First-principles data

α-cristobalite SiO2(101) slab with 4.9 single Si–OH groups per square nanometer of surface, reaction O-AlMeCl* + N2H4 → O-AlCl(NHNH2)* + CH4 (co-reactant's ligand exchange; following O-H* + AlMe2Cl → O-AlMeCl* + CH4; the grafted Al is bonded to one O and one OH of the surface), 1.63 nm² surface cell / r2SCAN+rVV10 / highest occupied level of the slab (before the step, relative to vacuum): -7.32 eV / lowest unoccupied level of the slab (before the step, relative to vacuum): -1.82 eV / change in the cell's outward dipole (at the transition state, from the surface before the step): 0.65 e Å
ruthenium(0001) carrying a quarter monolayer of oxygen in hcp hollows, (2×2), band of the bend of CH bonded to two C and Pt (mixed with the C-C stretch of CH bonded to two C and Pt; the highest in wavenumber of 7 such; one mode per cell) at the reacting site after the step Pt(MeCp)Me3 → Pt(MeCp)Me2* + Me*, 1.0 nm² supercell / r2SCAN+rVV10 (remark: such values missed their lab check in r2SCAN+rVV10; the product may have lower forms) / harmonic wavenumber: 1409 cm-1 / harmonic wavenumber with D in place of H: 1322 cm-1
polar o-phase (Pca21) Hf0.5Zr0.5O2 (010) film with 6 layers of metal ions and vacuum on both sides, polar axis: c, ordering: alternate Hf and Zr planes, adsorbate loading per face: 2 NH3 per 27 Å² / r2SCAN+rVV10 (remark: not checked against measurements; the bare film is only metastable) / energy change from the bare film (per NH3 taken up, negative if favorable): -1.419 eV
a-SiC:H with 42 at.% H (modeled as Si40C44H60), reaction Si-CH3 + HBr → Si-Br + CH4 of one molecule with one Si-CH3 bond, at one 1.89 Å bond picked as typical, with the attacked Si bonded to 3 C and 1 Si, and the leaving C to 3 H and 1 Si at angles of 107°, 107° and 119° to the bond / PBE0-D3(BJ) on r2SCAN+rVV10 geometries (remark: the glass is a bond-switching model; the highest of 2 saddles) / calculated gap of the cell at Γ (at the transition state): 3.89 eV